reaction RuCp2* → Ru(cyclo[CCHCHCHCH])(Cp)* + H* on Ru(0001) precovered with 5.0 O per nm², A = 1.59 nm² / harmonic transition-state theory on rev-vdW-DF2 (remark: this method missed its lab check on clean surfaces' barriers; any barrier to entering the layer is left out; may be too fast, as any rise to the separated fragments isn't counted) / log10 of the reaction probability per collision from the gas (300 °C, if the layer doesn't block it) 0.0
elementary step Mo(C6H6)2* → Mo(C6H6)* + C6H6* on Mo(110) at an H precoverage of 11.4 nm⁻², A = 1.75 nm² / harmonic transition-state theory on r2SCAN+rVV10//rev-vdW-DF2 (remark: the same calculation in rev-vdW-DF2 missed its lab check on clean surfaces' barriers; any barrier to entering the layer is left out; DFT didn't follow the whole path; may be too fast, as any rise to the separated fragments isn't counted) / log10 of the reaction probability per collision from the gas (300 °C, if the layer doesn't block it) 0.0
RhCl(PF3)2* → Rh(PF3)2* + Cl* on Rh(111) precovered with 5.1 H/nm², A = 1.57 nm² / harmonic transition-state theory on RPBE//rev-vdW-DF2 (remark: may be too fast, as any rise to the separated fragments isn't counted) / log10 of the reaction probability per collision from the gas (300 °C, if the layer doesn't block it) 0.0